Calculated properties

We ran r2SCAN+rVV10 on C₁₃H₈Cu₂N₂O₅ (C2/c, No. 15) and found that its 2p-projected electron count per C site in the occupied bands is 2.5, its mean energy of the filled carbon 2p states measured from the valence band edge is -5.81 eV, its 2p-projected electron count per O site in the occupied bands is 4.7 and its mean energy of the filled oxygen 2p states measured from the valence band edge is -4.53 eV.